First-principles data

With DFT (r2SCAN), we obtain for an In atom (bonded to 5 O; to 6 O without the defect; 2.06 Å from the defect) at an O vacancy (charge 0; the missing O was bonded to 3 In; nearest metals In at 1.6 Å, In at 2.0 Å, In at 2.1 Å, Zn at 3.6 Å and Zn at 3.6 Å) in a-InZnO (In:Zn = 2:1) (remark: not checked against measurements; a learned potential made the glass; with the core hole its sign may differ) an initial-state In 1s binding-energy shift (relative to its element's mean in the defect-free film) of 0.57 eV and an initial-state In 1s binding-energy shift (relative to the same atom without the defect) of 0.47 eV. With DFT (r2SCAN), we obtain for an In atom (bonded to 6 O; 3.94 Å from the defect) at an O vacancy holding one H (charge -1; as H on metal; the missing O was bonded to 4 In; nearest metals In at 2.0 Å, In at 2.2 Å, In at 2.4 Å, In at 2.6 Å and Ga at 3.4 Å) in a-InGaO (In:Ga = 2:1) (remark: not checked against measurements; a learned potential made the glass; it may ionize in a larger cell; metals trap two of the electrons, and in HSE06 such forms are almost never as stable as charge +1; includes a lasting rearrangement of the glass; without the cell's charged background, about 0.2 eV higher per unit of positive charge; with the core hole its sign may differ) an initial-state In 1s binding-energy shift (relative to its element's mean in the defect-free film) of 0.47 eV and an initial-state In 1s binding-energy shift (relative to the same atom without the defect) of -0.04 eV. With DFT (r2SCAN), we obtain for an In atom (neighbours O at 2.06, 2.08, 2.09, 2.20 and 2.29 Å; nearest metal In at 3.00 Å; 2.47 Å from the defect) at an O vacancy (charge +2; the missing O was bonded to 4 In; nearest metals In at 2.5 Å, In at 2.5 Å, In at 2.5 Å, In at 2.7 Å and In at 3.5 Å) in amorphous In2O3 (a-In2O3) (remark: not checked against measurements; a learned potential made the glass; without the cell's charged background, about 0.2 eV higher per unit of positive charge; with the core hole its sign may differ) an initial-state In 1s binding-energy shift (relative to its element's mean in the defect-free film) of 0.10 eV and an initial-state In 1s binding-energy shift (relative to the same atom without the defect) of 0.47 eV.